Simulation summary

At the HSE06 level, the scandium-copper pair (Sc_Hf–Cu_i) in monoclinic HfO2 (charge +1, spin 1/2, about C1 symmetry, nucleus: Sc with 7 O at 2.05 to 2.33 Å and 1 Cu at 2.51 Å, part of the defect, 2.51 Å from the atom with the most spin) (remark: not checked against measurements) shows a quadrupole coupling eQVzz/h of ⁴⁵Sc of 11.4 MHz and a field-gradient asymmetry η of 0.26.